{"formula": "Mg2CdIn2SiO8", "sg": "Cm", "xc": "rSCAN", "remark": "doubtful: it includes the strain energy of another functional's geometry", "mixing enthalpy with respect to Cm Cd3In2SiO8 and Cm Mg3In2SiO8 [meV/atom]": 7.877}